DFT results

Formula  Symmetry  Theory  Result
Zr6GaTe2  P-62m  DFT-r2SCAN  calculated SOC-corrected band gap 0.00 eV
Au3Ca8As2  Cmmm  DFT-r2SCAN  plasma frequency 2.39 eV; rms band velocity at the Fermi level 3.63 ×10⁵ m/s; ρ0 × λ 33.7 ×10⁻¹⁶ Ω m²; lowest Drude plasma frequency 1.40 eV; maximum plasma frequency 2.85 eV; product of resistivity and electron mean free path along the most favourable axis 25.1 ×10⁻¹⁶ Ω m²
AlNi6Ca2Si  R-3  DFT-r2SCAN  N(EF) 0.67 per eV per atom
Y2Pt4CuSb3  P-4m2  DFT-r2SCAN  yttrium electric field gradient (Vzz) -1.54 ×10²¹ V/m²; electric field gradient asymmetry η at the yttrium nucleus 0.51; copper electric field gradient (Vzz) 0.44 ×10²¹ V/m²; electric field gradient asymmetry η at the copper nucleus 0.00; magnitude of CQ(Cu) 2.35 MHz; highest ν_NQR(Cu) 1.18 MHz